DFT results

Crystal	Space group	Case	Method	Result
In$_{5}$Ga$_{2}$Sb$_{7}$	F222, orthorhombic	-	PET-MAD-S 1.6 (machine-learned potential)	compression modulus 53 GPa
K$_{2}$LiSb	Cmcm, orthorhombic	-	r2SCAN	cell volume per atom 35.6 Å^3/atom
TiSi$_{7}$C$_{8}$	P3m1, trigonal	-	PBEsol	theoretical widest DOS gap near the Fermi level E$_{F}$ 0.794 eV; theoretical energy gap between occupied and unoccupied states 0.794 eV
LaPtGe2	Cmcm	-	r2SCAN	cell volume per atom 21.2 Å^3/atom
Zr$_{4}$C$_{3}$P	P6$_{3}$/mmc, hexagonal	-	vdW-DF3-opt2	DOS near E$_{F}$ (about ±0.4 eV) 0.228 states/eV per atom
LaAgMo$_{2}$O$_{8}$	I$\bar{4}$, tetragonal	-	PBEsol	ε(0) 14.2
NiAs-type PtSn	-	substitutional Lu impurity at the Pt site (Lu$_\text{Pt}$), 1 in 16	r2SCAN+SOC	DOS near E$_{F}$ (about ±0.4 eV) 0.409 states/eV per atom
In$_{2}$Ga$_{2}$AlAs$_{5}$	I$\bar{4}$m2, tetragonal	-	PET-OMAD-S (machine-learned potential)	C$_{44}$ 38.88 GPa; ν (Hill average) 0.286; calculated Vickers hardness (empirical relation) 4.492 GPa; longitudinal acoustic velocity (polycrystalline average) 4.393 km/s; isotropic aggregate V$_{S}$ 2.404 km/s; Debye temperature Θ$_{D}$ from the average sound velocity 273.4 K